crystal, space group, case, theory, result, experiment
MnFeNi6, P4/mmm, "Co substituting for Ni (next to 2 Fe, 2 Mn and 8 Ni), 1 in 24", DFT-PBEsol, "cell parameter a 3.502 Å; cell parameter along the c axis 6.992 Å; ⟨dNN⟩ (dopant site, 12-fold coordination) 2.472 Å; ΔV_atom/V_atom -0.065 %", -
scheelite-type barium tungstate, #88, -, DFT-PBEsol, cell parameter a 5.613 Å; cell parameter along the c axis 12.53 Å, "a = 5.65, c = 12.725 Å (tetragonal)"